crystal; system; theory; remark; result
amorphous indium gallium zinc oxide with an atomic ratio of In:Ga:Zn = 1:2:1; "O atom (bonded to 3 Ga; 2.51 Å from the defect) at an O vacancy with one H 3.3 Å away (charge -1; as H on metal; the missing O was bonded to 2 Ga and 1 Zn; the metals nearest to the vacant site are In at 1.5 Å, Ga at 1.8 Å, Zn at 2.1 Å, In at 3.2 Å and Ga at 3.3 Å)"; r2SCAN meta-GGA; "such values missed their lab check; a learned potential made the glass; metals trap two of the electrons, and in HSE06 such forms are almost never as stable as charge +1"; "quadrupole coupling C_Q of ¹⁷O 5.75 MHz; field-gradient asymmetry η 0.15"
amorphous In-Ga-Zn oxide (In:Ga:Zn = 3:2:1); O atom (bonded to 2 In, 1 Ga and 1 Zn at 1.95 to 2.28 Å), defect-free, quenched sample 3; HSE06 on r2SCAN geometries; "such values missed their lab check; a learned potential made the glass"; quadrupole coupling C_Q of ¹⁷O 1.56 MHz